We ran DFT (r2SCAN) on the (100) surface of MoIr4Cu3Al4 in C2 (8.1 Å film) and found that its average distance from each atom to its closest neighbor is 2.513 Å, its film thickness (nucleus to nucleus) is 6.888 Å and its smallest interatomic separation is 2.464 Å. We ran DFT (r2SCAN) on the (100) surface of BaRuP in P4/nmm (8.1 Å film) and found that its average distance from each atom to its closest neighbor is 2.579 Å, its film thickness (nucleus to nucleus) is 6.743 Å and its smallest interatomic separation is 2.286 Å. When Al₅Ag₂Ni (112̄0) in R3m, no. 160 (5.7 Å slab) is calculated with DFT (PBEsol) (remark: doubtful: the cells may differ in a second way, such as a distortion that only some of them made, so their differences needn't come from the stated change), the average distance from each atom to its closest neighbor is 2.560 Å. When a (110) film of Mg2AuAg (about 9 Å thick, with Cd for the outermost Ag) is calculated with DFT (PBEsol), the average distance from each atom to its closest neighbor is 2.788 Å, the vertical distance between the top and bottom atoms is 7.564 Å and the separation between a replacement atom and the closest atom in the rest of the thin film is 2.879 Å. We ran DFT (r2SCAN) on NbTa₂VC₄ (112̄0) in R3̄m, no. 166 (4.6 Å slab) and found that its average distance from each atom to its closest neighbor is 2.117 Å, its film thickness (nucleus to nucleus) is 3.186 Å and its smallest interatomic separation is 1.981 Å. When ordered W₀.₇₅Mo₀.₂₅C (112̄0) in P6̄m2, no. 187 (5.8 Å slab) is calculated with DFT (r2SCAN), the average distance from each atom to its closest neighbor is 2.089 Å, the film thickness (nucleus to nucleus) is 4.154 Å and the smallest interatomic separation is 2.026 Å. We ran hybrid DFT (HSE06) on HgNaSe (010) in C2/m, no. 12 (5.4 Å slab) and found that its average distance from each atom to its closest neighbor is 2.591 Å, its film thickness (nucleus to nucleus) is 2.647 Å and its smallest interatomic separation is 2.468 Å. We ran DFT (r2SCAN) on InPtSr (101̄0) in P6̄2m, no. 189 (13.1 Å slab) and found that its average distance from each atom to its closest neighbor is 2.908 Å, its film thickness (nucleus to nucleus) is 11.98 Å and its smallest interatomic separation is 2.729 Å. We ran DFT (r2SCAN) on AgNiPt₂ (112̄0) in R3̄m, no. 166 (4.1 Å slab) and found that its average distance from each atom to its closest neighbor is 2.578 Å, its film thickness (nucleus to nucleus) is 2.954 Å and its smallest interatomic separation is 2.302 Å. We ran DFT (r2SCAN) on the (11-20) surface of CoAuAgSn2 in P3m1 (6.5 Å film) and found that its average distance from each atom to its closest neighbor is 2.684 Å, its film thickness (nucleus to nucleus) is 5.315 Å and its smallest interatomic separation is 2.585 Å. When Ga₂Ir (101̄0) in P6̄2m, no. 189 (6.1 Å slab) is calculated with DFT (r2SCAN), the average distance from each atom to its closest neighbor is 2.508 Å, the film thickness (nucleus to nucleus) is 4.566 Å and the smallest interatomic separation is 2.478 Å. We ran DFT (PBEsol) on a film with its surfaces parallel to the (110) planes of Pt₃Ba₂ (roughly 7 Å in thickness, outermost Pt sites occupied by Ag) and found that its average distance from each atom to its closest neighbor is 2.812 Å, its vertical distance between the top and bottom atoms is 6.451 Å and its separation between a replacement atom and the closest atom in the rest of the thin film is 2.776 Å. When RhTa₅ (110) in P4/mmm, no. 123 (4.6 Å slab) is calculated with DFT (r2SCAN), the average distance from each atom to its closest neighbor is 2.636 Å, the film thickness (nucleus to nucleus) is 2.280 Å and the smallest interatomic separation is 2.570 Å. When Sn₆Au₃Ni₂Co (100) in C2/m, no. 12 (6.3 Å slab) is calculated with DFT (r2SCAN), the average distance from each atom to its closest neighbor is 2.592 Å, the film thickness (nucleus to nucleus) is 5.493 Å and the smallest interatomic separation is 2.494 Å. When a (110) film of TiTe4 (about 14 Å thick, with Se for the outermost Te) is calculated with DFT (PBEsol), the average distance from each atom to its closest neighbor is 2.723 Å, the vertical distance between the top and bottom atoms is 12.71 Å and the separation between a replacement atom and the closest atom in the rest of the thin film is 2.508 Å. We ran DFT (r2SCAN) on the (100) surface of Mg2ScZn in I4/mmm (11.3 Å film) and found that its average distance from each atom to its closest neighbor is 2.874 Å, its film thickness (nucleus to nucleus) is 9.231 Å and its smallest interatomic separation is 2.767 Å. We ran DFT (r2SCAN) on the (100) surface of Sr2CuGaO3S in P4/nmm (9.6 Å film) and found that its average distance from each atom to its closest neighbor is 2.139 Å, its film thickness (nucleus to nucleus) is 8.028 Å and its smallest interatomic separation is 1.822 Å. When the (010) surface of TaNb2Mo3 in Amm2 (9.6 Å film) is calculated with DFT (r2SCAN), the average distance from each atom to its closest neighbor is 2.603 Å, the film thickness (nucleus to nucleus) is 8.072 Å and the smallest interatomic separation is 2.406 Å. When NbTiZrN₃ (010) in C2/c, no. 15 (4.7 Å slab) is calculated with DFT (r2SCAN), the average distance from each atom to its closest neighbor is 2.102 Å, the film thickness (nucleus to nucleus) is 3.069 Å and the smallest interatomic separation is 2.002 Å. We ran hybrid DFT (HSE06) on the (001) surface of La2CrO6 in C2/c (16.0 Å film) and found that its average distance from each atom to its closest neighbor is 1.933 Å, its film thickness (nucleus to nucleus) is 14.93 Å and its smallest interatomic separation is 1.610 Å. We ran r²SCAN+rVV10 on a sheet of InSbS4 in P2/m (3 layers) and found that its average distance from each atom to its closest neighbor is 2.535 Å, its vertical distance between the top and bottom atoms is 14.85 Å and its average spacing between adjacent layers is 5.932 Å. When CrTaB₄ (112̄0) in P6/mmm, no. 191 (4.6 Å slab) is calculated with DFT (PBEsol), the average distance from each atom to its closest neighbor is 1.926 Å, the film thickness (nucleus to nucleus) is 3.049 Å and the smallest interatomic separation is 1.754 Å. When Ga₂IrO₆ (010) in Pnnm, no. 58 (10.3 Å slab) is calculated with DFT (r2SCAN), the average distance from each atom to its closest neighbor is 1.880 Å, the film thickness (nucleus to nucleus) is 9.466 Å and the smallest interatomic separation is 1.823 Å. We ran DFT (r2SCAN) on the (101) surface of Ta4GeSi in P4/mcc (7.9 Å film) and found that its average distance from each atom to its closest neighbor is 2.584 Å, its film thickness (nucleus to nucleus) is 6.652 Å and its smallest interatomic separation is 2.481 Å.